HSE06 on r²SCAN geometries run on amorphous InGaZnO4 generated with a cooling rate of 3 K/ps, O atom (bonded to 1 In, 1 Ga and 2 Zn; 3.23 Å from the defect) at an O vacancy (charge +2; the missing O was bonded to 1 In and 2 Ga; nearest metals Ga at 2.4 Å, Zn at 2.7 Å, Ga at 2.7 Å, In at 2.8 Å and Zn at 2.8 Å) (remark: such values missed their lab check; a learned potential made the glass) finished: quadrupole coupling C_Q of ¹⁷O = -1.52 MHz